DFT results

formula & symmetry & case & functional & remark & result \\
\hline
ordered Sn₀.₇₅Ge₀.₂₅Te & P2/c & +3% uniaxial strain along [001] & mTASK & - & median energy of optical excitations 1.943 eV \\
InPb₂ & I4/mmm & - & MACE-MPA-0 (machine-learned potential) & - & second-order elastic constant C44 10.73 GPa; isotropic Poisson ratio (VRH) 0.398; aggregate compressional wave velocity V_P 2.194 km s⁻¹; transverse sound velocity v_t of the polycrystalline aggregate 0.903 km s⁻¹; Debye temperature from elastic constants 97.66 K \\
TaAsTe & Immm & - & HSE06 & - & computed band gap 0.00 eV \\
C4H6O4 & P21/c & - & DSH & - & computed band gap 8.56 eV \\
ordered NaZnAs₀.₅P₀.₅ & P4̄m2 & - & optB88-vdW & - & formation energy -0.38 eV atom⁻¹ \\
Ni₂Cu₃ & Immm & +2% biaxial strain in the (100) plane & SCAN+rVV10 & - & computed band gap 0.00 eV \\
SrMgZnF₆ & P312 & -0.5% biaxial strain in the (0001) plane & HSE06 & - & lattice strain perpendicular to the (0001) planes 0.622 % \\
Cd₃SnSe₂Te₂ & P4mm & on the lattice of Pb3SnSe2Te2 & HSE06 & doubtful: a control may not isolate what it is meant to, or may not be quite as described & computed band gap 0.00 eV \\
TaWZr₂S₈ & P3m1 & - & rVV10 & - & wavenumber of the lowest-lying optical phonon at the Brillouin zone centre (negative if imaginary) 13.45 cm^-1 \\
LuBiO₂ & R3̄m & -0.75% uniaxial strain along [0001] & r²SCAN & - & cell parameter a 3.442 angstrom; length of lattice vector c 20.56 angstrom; volumetric mass density 9.825 g/cm3; average nearest-neighbor distance ⟨d_NN⟩ 2.280 angstrom; shortest O–X distance (X in the first shell) 2.248 angstrom; distance from O to its farthest first-shell neighbor 2.376 angstrom \\
BaCu₂O₃ & Cmmm & -0.5% biaxial strain in the (001) plane & PBEsol & - & average volume per atom 14.7 A^3/atom \\
MgW₂O₆ & P3̄1m & - & PBEsol & without LO-TO splitting & highest Γ-point phonon frequency 724 cm^-1 \\
PuIn3 & P4/mmm & - & r2SCAN+SOC & not the ground state & density of states within about 0.4 eV of the Fermi energy 0.948 states/eV per atom; largest on-site spin moment 5.061 Bohr magnetons; maximum absolute local orbital moment 1.782 Bohr magnetons \\
HfSn₂O₆ & P3̄1m & - & HSE06 & - & computed minimum vertical band gap 4.729 eV \\
Fe₂CrCSn & P4/mmm & +1% biaxial strain in the (001) plane & HSE06 & - & density of states within about 0.2 eV of the Fermi energy 0.253 states/eV per atom; near-E_F spin polarization 14.02 %; largest on-site spin moment 2.376 Bohr magnetons \\
Lu₂Bi₄O₉ & C2/m & - & revTPSS & - & computed minimum vertical band gap 1.169 eV \\